Computed values

In3BrCl2 (Cm) was studied in r2SCAN meta-GGA, where its density ρ equals 4.18 g/cm^3, its decomposition energy (negative if stable) equals 57 meV atom⁻¹ and its cohesive energy E$_{c}$ equals 2.71 eV per atom.
BaSbO$_{2}$Cl (Cmcm) was studied in r2SCAN+rVV10, where its density ρ equals 5.27 g/cm^3, its decomposition energy (negative if stable) equals -58 meV atom⁻¹ and its cohesive energy E$_{c}$ equals 4.80 eV per atom.
Within r2SCAN meta-GGA, SrNi$_{4}$Ga$_{2}$ (P4$_{2}$/mnm) is found to have a density ρ of 7.41 g/cm^3, a cohesive energy E$_{c}$ of 3.97 eV per atom and a total density of states (TDOS) at E$_{F}$ of 0.618 per eV per atom.
Mg$_{2}$Zr$_{4}$C$_{5}$ (P-3m1) was studied in r2SCAN meta-GGA, where its density ρ equals 5.41 g/cm^3, its decomposition energy (negative if stable) equals 143 meV atom⁻¹, its cohesive energy E$_{c}$ equals 6.43 eV per atom and its total density of states (TDOS) at E$_{F}$ equals 0.12 per eV per atom.
SrGeF$_{6}$ (R-3m) was studied in r2SCAN meta-GGA, where its density ρ equals 4.59 g/cm^3, its decomposition energy (negative if stable) equals -158 meV atom⁻¹ and its cohesive energy E$_{c}$ equals 4.70 eV per atom.
Ba$_{2}$CoMnO$_{6}$ (C2/m) was studied in r2SCAN+U, where its density ρ equals 5.94 g/cm^3 and its decomposition energy (negative if stable) equals 4 meV atom⁻¹.
ThUAl$_{6}$ (Fm-3m) was studied in GGA-PBE, where its density ρ equals 6.36 g/cm^3, its decomposition energy (negative if stable) equals 60 meV atom⁻¹, its cohesive energy E$_{c}$ equals 4.36 eV per atom and its total density of states (TDOS) at E$_{F}$ equals 0.78 per eV per atom.
Within r2SCAN meta-GGA, YMgNi (P-62m) is found to have a density ρ of 4.75 g/cm^3, a decomposition energy (negative if stable) of 33 meV atom⁻¹, a cohesive energy E$_{c}$ of 3.75 eV per atom and a total density of states (TDOS) at E$_{F}$ of 0.91 per eV per atom.
Within r2SCAN meta-GGA, Pd8In2Po (P4/mmm) is found to have a density ρ of 11.22 g/cm^3, a decomposition energy (negative if stable) of 12 meV atom⁻¹, a cohesive energy E$_{c}$ of 4.03 eV per atom and a total density of states (TDOS) at E$_{F}$ of 0.28 per eV per atom.
Ce$_{3}$Pa$_{17}$ (P4/mmm) was studied in r2SCAN meta-GGA, where its density ρ equals 14.73 g/cm^3, its decomposition energy (negative if stable) equals 25 meV atom⁻¹, its cohesive energy E$_{c}$ equals 5.99 eV per atom and its total density of states (TDOS) at E$_{F}$ equals 2.12 per eV per atom.
Sr2SnF6 (P4/nmm) was studied in r2SCAN+rVV10, where its density ρ equals 4.84 g/cm^3, its decomposition energy (negative if stable) equals 17 meV atom⁻¹ and its cohesive energy E$_{c}$ equals 5.07 eV per atom.
Within r2SCAN+rVV10, Pb$_{3}$Br$_{7}$ (C2/m) is found to have a density ρ of 6.19 g/cm^3, a decomposition energy (negative if stable) of 21 meV atom⁻¹ and a cohesive energy E$_{c}$ of 2.90 eV per atom.
Within r2SCAN meta-GGA, B-type Sm$_{2}$O$_{3}$ is found to have a density ρ of 7.72 g/cm^3 and a decomposition energy (negative if stable) of 14 meV atom⁻¹. Measurements on it find a density of 7.68 g/cm³ (monoclinic).
Within r2SCAN meta-GGA, ZrBe$_{4}$Al$_{8}$H (I4/mmm) (spin polarization neglected) is found to have a density ρ of 3.12 g/cm^3, a cohesive energy E$_{c}$ of 3.65 eV per atom and a total density of states (TDOS) at E$_{F}$ of 0.41 per eV per atom.
Within r2SCAN meta-GGA, NdVO$_{4}$ (P6$_{2}$22) is found to have a density ρ of 4.17 g/cm^3.
Within r2SCAN+rVV10, CdBr (I4/mmm) is found to have a density ρ of 5.73 g/cm^3, a decomposition energy (negative if stable) of 122 meV atom⁻¹ and a cohesive energy E$_{c}$ of 2.05 eV per atom.